Relaxed structures from a DFT study of these cases:
- the Mn-Ti pair (Mn on Cu's site and Ti on Cu's site) in Cu (Fm-3m); 108-site supercell
- Mn on Cu's site in Cu (Fm-3m); 108-site supercell
- Ti on Cu's site in Cu (Fm-3m); 108-site supercell

They can include metastable forms, forms that only their symmetry keeps from distorting, and reference structures, such as a clean host or a free molecule. Many lattices were held, and may come from another functional. Learned potentials proposed many of the starting structures, and made any amorphous part.

A supercell with Mn in place of Cu and Ti in place of Cu (106 Cu, 1 Mn and 1 Ti atoms, net moment 4.3 μB), relaxed in r2SCAN:
108
Lattice="0 0 10.7158 10.7158 0 0 0 10.7158 0" pbc="T T T"
Cu 0.032 0.029 0
Cu 3.573 0.002 0
Mn 7.087 0.057 0
Cu 1.802 1.804 0
Cu 5.311 1.833 0
Cu 8.95 1.808 0
Cu 0.011 3.581 0
Cu 3.559 3.585 0
Cu 7.142 3.57 0
Cu 1.804 5.339 0
Cu 5.34 5.341 0
Cu 8.932 5.358 0
Cu 0.049 7.095 0
Cu 3.563 7.133 0
Cu 7.115 7.112 0
Cu 1.786 8.928 0
Cu 5.336 8.909 0
Ti 8.972 8.888 0
Cu 1.796 0.008 1.795
Cu 5.317 0.013 1.819
Cu 8.945 0.027 1.817
Cu 0.013 1.799 1.797
Cu 3.561 1.8 1.799
Cu 7.131 1.827 1.819
Cu 1.79 3.575 1.797
Cu 5.344 3.583 1.799
Cu 8.935 3.578 1.791
Cu 0.014 5.345 1.801
Cu 7.136 5.348 1.795
Cu 3.569 5.354 1.797
Cu 1.799 7.13 1.801
Cu 5.344 7.131 1.797
Cu 8.938 7.098 1.825
Cu 0.046 8.921 1.825
Cu 3.566 8.925 1.791
Cu 7.117 8.915 1.817
Cu 0.011 0.005 3.584
Cu 3.56 0.005 3.59
Cu 7.135 0.009 3.572
Cu 1.787 1.791 3.581
Cu 5.348 1.796 3.585
Cu 8.931 1.8 3.588
Cu 0.005 3.57 3.581
Cu 3.569 3.575 3.582
Cu 7.139 3.584 3.59
Cu 8.932 5.338 3.595
Cu 1.791 5.353 3.583
Cu 5.353 5.357 3.581
Cu 0.011 7.133 3.587
Cu 3.573 7.138 3.581
Cu 7.138 7.133 3.584
Cu 1.806 8.927 3.595
Cu 5.344 8.928 3.588
Cu 8.934 8.925 3.568
Cu 1.785 0.004 5.358
Cu 5.355 0.004 5.358
Cu 0.003 1.788 5.358
Cu 3.567 1.792 5.358
Cu 7.14 1.789 5.358
Cu 1.788 3.571 5.358
Cu 5.352 3.576 5.358
Cu 8.931 3.567 5.358
Cu 0.006 5.35 5.358
Cu 3.573 5.356 5.358
Cu 7.14 5.359 5.358
Cu 1.794 7.138 5.358
Cu 5.356 7.141 5.358
Cu 8.931 7.143 5.358
Cu 0 8.928 5.358
Cu 3.577 8.928 5.358
Cu 7.147 8.934 5.358
Cu 8.926 10.712 5.358
Cu 0.011 0.005 7.132
Cu 3.56 0.005 7.126
Cu 7.135 0.009 7.144
Cu 1.787 1.791 7.135
Cu 5.348 1.796 7.131
Cu 8.931 1.8 7.128
Cu 0.005 3.57 7.134
Cu 3.569 3.575 7.134
Cu 7.139 3.584 7.126
Cu 8.932 5.338 7.121
Cu 1.791 5.353 7.133
Cu 5.353 5.357 7.135
Cu 0.011 7.133 7.128
Cu 3.573 7.138 7.134
Cu 7.138 7.133 7.132
Cu 1.806 8.927 7.121
Cu 5.344 8.928 7.128
Cu 8.934 8.925 7.147
Cu 1.796 0.008 8.921
Cu 5.317 0.013 8.897
Cu 8.945 0.027 8.899
Cu 0.013 1.799 8.919
Cu 3.561 1.8 8.917
Cu 7.131 1.827 8.897
Cu 1.79 3.575 8.919
Cu 5.344 3.583 8.917
Cu 8.935 3.578 8.925
Cu 0.014 5.345 8.915
Cu 7.136 5.348 8.921
Cu 3.569 5.354 8.919
Cu 1.799 7.13 8.915
Cu 5.344 7.131 8.919
Cu 8.938 7.098 8.891
Cu 0.046 8.921 8.891
Cu 3.566 8.925 8.925
Cu 7.117 8.915 8.899

A supercell with Mn in place of Cu and Ti in place of Cu (106 Cu, 1 Mn and 1 Ti atoms, net moment 4.6 μB), relaxed in r2SCAN:
108
Lattice="0 0 10.7158 10.7158 0 0 0 10.7158 0" pbc="T T T"
Ti 3.579 0 0
Mn 7.141 0 0
Cu 10.714 0 0
Cu 1.756 1.816 0
Cu 5.367 1.843 0
Cu 8.955 1.81 0
Cu 3.562 3.582 0
Cu 7.161 3.586 0
Cu 10.71 3.598 0
Cu 1.784 5.358 0
Cu 5.358 5.358 0
Cu 8.931 5.358 0
Cu 3.562 7.134 0
Cu 7.161 7.129 0
Cu 10.71 7.118 0
Cu 1.756 8.899 0
Cu 5.367 8.873 0
Cu 8.955 8.906 0
Cu 1.756 0 1.816
Cu 5.367 0 1.843
Cu 8.955 0 1.81
Cu 3.566 1.82 1.82
Cu 7.155 1.816 1.816
Cu 10.713 1.799 1.799
Cu 1.777 3.584 1.797
Cu 5.361 3.59 1.8
Cu 8.935 3.584 1.796
Cu 3.567 5.358 1.79
Cu 7.15 5.358 1.792
Cu 10.713 5.358 1.794
Cu 1.777 7.132 1.797
Cu 5.361 7.126 1.8
Cu 8.935 7.132 1.796
Cu 3.566 8.896 1.82
Cu 7.155 8.9 1.816
Cu 10.713 8.916 1.799
Cu 3.562 0 3.582
Cu 7.161 0 3.586
Cu 10.71 0 3.598
Cu 1.777 1.797 3.584
Cu 5.361 1.8 3.59
Cu 8.935 1.796 3.584
Cu 3.568 3.59 3.59
Cu 7.148 3.586 3.586
Cu 10.713 3.579 3.579
Cu 1.779 5.358 3.579
Cu 5.359 5.358 3.581
Cu 8.932 5.358 3.579
Cu 3.568 7.126 3.59
Cu 7.148 7.13 3.586
Cu 10.713 7.137 3.579
Cu 1.777 8.919 3.584
Cu 5.361 8.916 3.59
Cu 8.935 8.92 3.584
Cu 1.784 0 5.358
Cu 5.358 0 5.358
Cu 8.931 0 5.358
Cu 3.567 1.79 5.358
Cu 7.15 1.792 5.358
Cu 10.713 1.794 5.358
Cu 1.779 3.579 5.358
Cu 5.359 3.581 5.358
Cu 8.932 3.579 5.358
Cu 3.567 5.358 5.358
Cu 7.148 5.358 5.358
Cu 10.712 5.358 5.358
Cu 1.779 7.136 5.358
Cu 5.359 7.135 5.358
Cu 8.932 7.137 5.358
Cu 3.567 8.926 5.358
Cu 7.15 8.924 5.358
Cu 10.713 8.922 5.358
Cu 3.562 0 7.134
Cu 7.161 0 7.129
Cu 10.71 0 7.118
Cu 1.777 1.797 7.132
Cu 5.361 1.8 7.126
Cu 8.935 1.796 7.132
Cu 3.568 3.59 7.126
Cu 7.148 3.586 7.13
Cu 10.713 3.579 7.137
Cu 1.779 5.358 7.136
Cu 5.359 5.358 7.135
Cu 8.932 5.358 7.137
Cu 3.568 7.126 7.126
Cu 7.148 7.13 7.13
Cu 10.713 7.137 7.137
Cu 1.777 8.919 7.132
Cu 5.361 8.916 7.126
Cu 8.935 8.92 7.132
Cu 1.756 0 8.899
Cu 5.367 0 8.873
Cu 8.955 0 8.906
Cu 3.566 1.82 8.896
Cu 7.155 1.816 8.9
Cu 10.713 1.799 8.916
Cu 1.777 3.584 8.919
Cu 5.361 3.59 8.916
Cu 8.935 3.584 8.92
Cu 3.567 5.358 8.926
Cu 7.15 5.358 8.924
Cu 10.713 5.358 8.922
Cu 1.777 7.132 8.919
Cu 5.361 7.126 8.916
Cu 8.935 7.132 8.92
Cu 3.566 8.896 8.896
Cu 7.155 8.9 8.9
Cu 10.713 8.916 8.916

A supercell with Mn in place of Cu and Ti in place of Cu (106 Cu, 1 Mn and 1 Ti atoms, net moment 4.6 μB), relaxed in r2SCAN:
108
Lattice="0 0 10.7158 10.7158 0 0 0 10.7158 0" pbc="T T T"
Cu 1.803 1.786 0.017
Cu 5.321 1.806 0.016
Cu 0.017 3.589 0.009
Cu 3.562 3.587 0.006
Cu 7.135 3.578 0.011
Cu 1.79 5.362 0.005
Cu 5.353 5.362 0.005
Cu 8.93 5.375 0.017
Cu 0.015 7.134 0.006
Cu 3.562 7.134 0.004
Cu 7.138 7.145 0.006
Cu 1.79 8.925 0.005
Cu 5.328 8.9 0.003
Cu 8.95 8.893 0.016
Cu 0.006 10.707 0.011
Cu 3.573 10.709 0.006
Mn 7.133 10.705 0.009
Cu 8.951 -0.001 1.808
Cu 0.006 1.791 1.79
Cu 3.566 1.791 1.791
Cu 7.143 1.807 1.808
Cu 1.792 3.58 1.788
Cu 5.348 3.583 1.791
Cu 8.934 3.578 1.79
Cu 0.008 5.364 1.788
Cu 3.569 5.363 1.789
Cu 7.139 5.363 1.787
Cu 1.791 7.141 1.789
Cu 5.349 7.137 1.791
Cu 8.934 7.138 1.791
Cu 0.011 8.92 1.791
Cu 3.565 8.921 1.791
Cu 7.137 8.9 1.81
Cu 1.791 10.711 1.787
Cu 5.328 10.709 1.81
Cu 1.802 1.79 3.557
Cu 5.337 1.791 3.562
Cu 8.935 1.791 3.579
Cu 0.012 3.584 3.563
Cu 3.57 3.581 3.569
Cu 7.136 3.59 3.572
Cu 1.792 5.363 3.568
Cu 5.351 5.363 3.571
Cu 8.934 5.374 3.557
Cu 0.009 7.141 3.569
Cu 3.57 7.142 3.571
Cu 7.139 7.134 3.578
Cu 1.791 8.923 3.571
Cu 5.348 8.92 3.576
Cu 8.935 8.909 3.562
Cu 0.018 10.708 3.572
Cu 3.562 10.711 3.578
Cu 7.135 10.707 3.56
Cu 0.034 1.791 5.326
Cu 7.115 1.786 5.329
Cu 1.796 3.584 5.349
Cu 5.345 3.584 5.349
Cu 8.935 3.606 5.326
Cu 0.012 5.368 5.349
Cu 0.012 8.917 5.349
Cu 8.93 10.686 5.329
Cu 3.568 1.79 5.356
Cu 3.57 5.364 5.352
Cu 7.137 5.366 5.35
Cu 1.792 7.142 5.352
Cu 5.35 7.141 5.353
Cu 8.934 7.14 5.356
Cu 3.569 8.922 5.353
Cu 7.137 8.921 5.351
Cu 1.794 10.709 5.35
Cu 5.349 10.709 5.351
Cu 3.561 0 7.133
Cu 1.785 1.791 7.14
Cu 5.352 1.791 7.137
Ti 8.935 1.791 7.14
Cu 0.033 3.605 7.143
Cu 3.569 3.576 7.14
Cu 7.115 3.609 7.135
Cu 1.803 5.375 7.141
Cu 5.339 5.373 7.14
Cu 8.935 5.357 7.14
Cu 0.004 7.141 7.14
Cu 3.57 7.142 7.14
Cu 7.144 7.133 7.133
Cu 1.802 8.911 7.14
Cu 5.338 8.91 7.138
Cu 8.935 8.924 7.137
Cu 0.037 10.687 7.135
Cu 7.115 10.687 7.149
Cu 3.565 1.791 8.926
Cu 7.107 1.813 8.939
Cu 1.796 3.584 8.936
Cu 5.341 3.588 8.933
Cu 0.012 5.368 8.936
Cu 3.568 5.364 8.932
Cu 7.135 5.366 8.937
Cu 1.792 7.14 8.932
Cu 5.347 7.136 8.929
Cu 8.935 7.137 8.926
Cu 0.016 8.913 8.933
Cu 3.564 8.919 8.929
Cu 7.135 8.894 8.914
Cu 1.795 10.707 8.937
Cu 5.323 10.707 8.914
Cu 8.957 10.679 8.939
Cu 0.038 1.79 8.957
Cu 8.934 3.61 8.957
Cu 8.95 1.806 10.713
